Q: What does LAK on r2SCAN geometries give for an In atom (neighbours O at 2.07, 2.16, 2.18 and 2.31 Å; nearest metal Ga at 2.85 Å; 5.14 Å from the defect) with the most spin in its sphere at an O vacancy holding one H (charge 0; as H on metal; the missing O was bonded to 1 In, 1 Ga and 2 Zn; nearest metals Zn at 2.0 Å, Zn at 2.0 Å, Ga at 2.5 Å, In at 2.6 Å and Ga at 3.3 Å) in amorphous-phase InGaZnO₄ (remark: not checked against measurements; a learned potential made the glass; the isotropic part lacks core polarization; this form is never the stable one in HSE06)?
A: The A_iso(¹¹⁵In) is 3185 MHz, the principal value of A(¹¹⁵In) with the smallest magnitude is 3096 MHz, the intermediate-magnitude principal value of the ¹¹⁵In hyperfine tensor is 3100 MHz and the largest-magnitude eigenvalue of the In-115 hyperfine matrix is 3360 MHz.